Computed values

At the DFT-r2SCAN level, Nd$_2$Nb$_3$Si$_4$ [Pnma] shows an enthalpy of formation of -0.8 eV/atom.
According to DFT-r2SCAN, interstitial F in kotulskite (PdTe) [P63/mmc] has an interstitial fluorine binding energy of 1.30 eV, a V(host + one F atom) − V(host) of 12.6 Å³ and a M$_{tot}$(host cell + one F atom) − M$_{tot}$(host cell) of 0.00 μ_B.